Q: What does r2SCAN+rVV10 give for BCl₃/β-Si₃N₄(0001) with 6.0 Cl nm⁻² and 6.0 NH nm⁻² (coverage 0.67 per nm², intact)?
A: The shortest nonbonded distance from adsorbate Cl to surface Cl is 3.63 Å and the largest change in B-Cl bond length on adsorption is 0.001 Å.